Crystal & Case & Method & Remark & Result \\
\hline
amorphous In-Zn oxide (In:Zn = 1:5) & H atom (of a hydroxyl; nearest O at 1.025 and 1.49 Å; its O has Zn at 1.94 Å (which has 4 O), In at 2.02 Å (4 O)) at an O vacancy holding two H (charge +2; as one H on metal and a hydroxyl; the missing O was bonded to 2 In and 2 Zn; nearest metals Zn at 1.9 Å, Zn at 1.9 Å, In at 2.6 Å, In at 2.9 Å and Zn at 3.3 Å) & LAK on r²SCAN geometries & such values missed their lab check, which had only other elements; a learned potential made the glass & nuclear quadrupole coupling constant C_Q of ²H 0.138 MHz; η (EFG) 0.22 \\
Mn in place of Al at the Σ = 7 (321) symmetric tilt grain boundary (tilt axis [$\bar{1}$11]) in CsCl-type RuAl & Al substitutional site, 2.8 Å off the boundary plane, 1 solute/1.00 nm² & DFT-r2SCAN & not checked against measurements & ΔE$_{seg}$ from a substitutional site in bulk RuAl (negative = attractive) 0.04 eV \\
aqueous equilibrium [Pt(SO4)(H2O)3] + SO4²⁻ ⇌ [Pt(SO4)2(H2O)2]²⁻ + H2O & ligand, in any protonation state: sulfate & ωB97M-V/SMD//B3LYP-D4 with 12 explicit outer waters plus a DLPNO-CCSD(T) correction found without them & the same calculation in ωB97M-V/SMD missed its lab check; the method's mean absolute error on like measurements is 2.3 log units & log stability constant (log₁₀ K) at 25 °C 2.6 \\
hydroxylated bixbyite Y$_{2}$O$_{3}$ (111) bearing 3.1 bridging OH/nm² & reaction O-H* + O-Y(MeCp)2* → (O)2Y(MeCp)* + MeCpH (later ligand exchange; following O-H* + Y(MeCp)3 → O-Y(MeCp)2* + MeCpH; the grafted Y is bonded to one O and one OH of the surface), cell area 1.94 nm² & HSE06-D3(BJ)//r²SCAN+rVV10 & the initial surface has a lower form & theoretical band gap of the thin slab before the reaction step (surface states included) 3.75 eV; energy of the slab's highest occupied state with respect to vacuum prior to reaction -5.37 eV; pre-reaction slab LUMO (vs. vacuum) -1.62 eV \\